Computed values

Calculations on a nearest-neighbor Cl_O–Li_Ga pair in β-Ga₂O₃ [C2/m] (charge 0, spin 1/2, on the Ga site with 4 O at a mean 1.84 Å and the O site with 3 Ga at a mean 1.91 Å, about C1 symmetry, nucleus: Ga with 4 O at 1.83 to 1.86 Å, 3.28 Å from the atom with the most spin) with r2SCAN on HSE06 geometries (remark: the isotropic part lacks core polarization; in a test radical the isotropic part was over 25% off the all-electron value) yield a ⁶⁹Ga isotropic hyperfine coupling of -25.5 MHz and a ⁶⁹Ga anisotropic hyperfine parameter b (A∥ = a + 2b) of 0.63 MHz.

Calculations on a nearest-neighbor Ca_Ga–Ge_Ga pair in alpha-GaN (charge +1, spin 1/2, about C1 symmetry, nucleus: Ga with 4 N at 1.92 to 1.96 Å, 1.96 Å from the atom with the most spin, the lower in isotropic coupling's size of 2 such) with DD-PBE0 on HSE06 geometries (remark: the isotropic part lacks core polarization) yield a ⁶⁹Ga isotropic hyperfine coupling of -93.2 MHz and a ⁶⁹Ga anisotropic hyperfine parameter b (A∥ = a + 2b) of 1.80 MHz.